DFT results

clean ruthenium (0001) surface, reaction HfCp2Me2 → Hf(C5H5)Me2* + C5H5* (HfCp2Me2 = bis(cyclopentadienyl)dimethylhafnium) at a full inhibitor layer of butanethiol (bound by BuSH → C4H9S* + ½ H2; 5.7 per nm²), lateral cell area 1.57 nm², under 10 Pa of gas by transition-state theory on rev-vdW-DF2//r²SCAN+rVV10 (remark: not checked against measurements; a surface atom is drawn up, over an unknown barrier; from a constrained structure, not a true saddle; with estimated vibrations) => log10(k/s⁻¹) from the adsorbed state at 250 °C -53.1
chlorinated monoclinic HfO2(-111), with 2.3 terminal Cl and 6.9 bridging Cl per nm², reaction Cl* + HfCp(NMe2)3 → NMe2* + Hf(C5H5)Cl(NMe2)2 (HfCp(NMe2)3 = (cyclopentadienyl)tris(dimethylamido)hafnium), 1.31 nm² cell by r²SCAN+rVV10 (remark: this method missed its lab check on barriers; includes the strain of a crowded layer) => activation energy from the adsorbed state 1.93 eV, transition-state energy referenced to the reactants at infinite separation 1.19 eV
clean tungsten (110) surface, MoO2Cl2 adsorbed on a full inhibitor layer of butanethiol (bound by BuSH → C4H9S* + ½ H2; 6.1 per nm²), less one molecule per cell,, lateral cell area 1.48 nm², under 10 Pa of gas by transition-state theory on r²SCAN+rVV10 (remark: not checked against measurements; it binds more strongly between the inhibitors; the adsorbed precursor is ionized, so this holds only at about one per cell; the reference layer relaxed to a lower form; with estimated vibrations) => log10 θ$_{eq}$ of the intact molecule at 400 °C, neglecting reactions -5.4
TiN(111) with F adsorbed at full coverage in the would-be N positions of the next layer, reaction Ru(dmbd)(CO)3 → Ru(dmbd)(CO)2* + CO (Ru(dmbd)(CO)3 = tricarbonyl(2,3-dimethylbutadiene)ruthenium), supercell area of 0.93 nm² by r²SCAN+rVV10 (remark: this method missed its lab check on barriers; a higher saddle may lie on the way) => activation energy from the adsorbed state 1.75 eV, transition-state energy referenced to the reactants at infinite separation 1.16 eV
amorphous SiO$_2$ with 4.1×10¹⁴ OH/cm², dicarbonyl(methylcyclopentadienyl)(nitrosyl)molybdenum adsorbed on a full inhibitor layer of acetic acid (bound by AcOH + OH* → C2H3O2* + H2O; 3.4 per nm²), supercell area of 1.45 nm² by transition-state theory on optB88-vdW//r²SCAN+rVV10 (remark: not checked against measurements; one patch of a glass that a learned potential made; the slab has a lower form; with estimated vibrations) => Arrhenius desorption activation energy of the intact molecule at 250 °C 0.85 eV, log10 k$_{des}$ (k$_{des}$ in s⁻¹) for desorption of the intact molecule at 150 °C 7.7, log10 k$_{des}$ (k$_{des}$ in s⁻¹) for desorption of the intact molecule at 250 °C 9.7, log10 k$_{des}$ (k$_{des}$ in s⁻¹) for desorption of the intact molecule at 350 °C 11.0
Si(110) surface with each topmost Si atom capped by one hydrogen atom, methoxo(methyl)bis(methylcyclopentadienyl)hafnium adsorbed, supercell area of 1.25 nm² by r²SCAN+rVV10 => minimum H(molecule)–Si(surface) distance 3.06 Å
bare Cu(111), reaction [C4H9S]* + TiI4 → I* + [C4H9S]TiI3 at a full inhibitor layer of butanethiol (bound by BuSH → C4H9S* + ½ H2; 6.1 per nm²), 1.48 nm² cell by optB88-vdW//r²SCAN+rVV10 (remark: not checked against measurements) => energy of the adsorbed products relative to the separated reactants -0.48 eV
disordered RuO2 layer on Ru(0001), with 3.8 OH per nm² (a model of ruthenium's native oxide), carrying the product of MoCl5 → MoCl4* + Cl*, reaction MoCl4* + H2 → MoHCl3* + HCl, 1.57 nm² cell by rev-vdW-DF2//r²SCAN+rVV10 (remark: not checked against measurements; a lower path may exist; a structure isn't fully relaxed; its electronic state is in doubt; one patch of a glass that a learned potential made; the precursor's own reaction is doubtful) => activation energy from the adsorbed state 1.10 eV, transition-state energy referenced to the reactants at infinite separation 1.05 eV